PBEsol run on Ti2RuSi2, (100) surface slab, thickness ≈ 9 Å, indices referred to the ordered cell, V substituted for the outermost Ti finished: density of states within about 0.2 eV of the Fermi level = 0.811 states/eV per atom
r2SCAN run on Ti4WRu3 (P4/mmm) finished: density of states within about 0.2 eV of the Fermi level = 0.497 states/eV per atom
HISS run on V5MoMn4 (P4/mmm), (110) facet, film thickness 8.1 Å finished: density of states within about 0.2 eV of the Fermi level = 0.432 states/eV per atom
r2SCAN run on BaBi3 (Pm-3m) finished: density of states within about 0.2 eV of the Fermi level = 0.602 states/eV per atom
HSE06 run on NbWB (Cmcm), (001) facet, film thickness 6.3 Å finished: density of states within about 0.2 eV of the Fermi level = 0.377 states/eV per atom
LDA run on ZrCuSiP (P4/nmm), (100) facet, film thickness 5.3 Å finished: density of states within about 0.2 eV of the Fermi level = 0.793 states/eV per atom
HSE06 run on WO2 (Fm-3m), (110) surface, 8.6 Å film finished: density of states within about 0.2 eV of the Fermi level = 0.422 states/eV per atom
WC run on SrRh2Bi2 (P21/m), (100) facet, film thickness 9.6 Å finished: density of states within about 0.2 eV of the Fermi level = 0.734 states/eV per atom
HSE06 run on RhPd (P-3m1), (10-11) facet, film thickness 9.1 Å finished: density of states within about 0.2 eV of the Fermi level = 0.895 states/eV per atom
r2SCAN+SOC run on ScPtSn (P63mc) finished: density of states within about 0.2 eV of the Fermi level = 0.609 states/eV per atom
HISS run on Nb4Rh (R-3m), (0001) facet, film thickness 13.8 Å finished: density of states within about 0.2 eV of the Fermi level = 0.584 states/eV per atom
PBEsol run on UPdIn (P-62m), (10-10) facet, film thickness 12.4 Å finished: density of states within about 0.2 eV of the Fermi level = 2.314 states/eV per atom, spin polarisation near the Fermi level = 71.94 %, largest spin moment on one atom = 2.360 μB